DFT results

Formula  Space group  Method  Remark  Incompressibility [GPa]
NiYSe  Amm2, No. 38  SevenNet-0 (machine-learned potential)  -  129
AcZn2VN4  I-42m, No. 121  DFT (PBEsol)  -  145
Zr4CuPd3Al4  P2/m  EAM (force field)  -  133
TaVRu2  P4/mmm, No. 123  DFT (PBEsol)  -  270
BiRhF6  R-3, No. 148  SevenNet-0 (machine-learned potential)  -  19
K3AuSeS  R3c, No. 161  PET-OMAD-S (machine-learned potential)  -  19
CuMg2As2O8  P-1, No. 2  DFT (PBEsol)  -  73
Mg4SSeTe2  R3m, No. 160  PET-OMat-S (machine-learned potential)  -  39
CaRhSi  P4/nmm  DFT (PBEsol)  -  78
TaZr2W3C3  P3m1, No. 156  DFT (PBEsol)  -  246
BAl6P6As  R3m  DFT (PBEsol)  -  89
LaMnPb  P4/nmm  SevenNet-0 (machine-learned potential)  not the ground state  39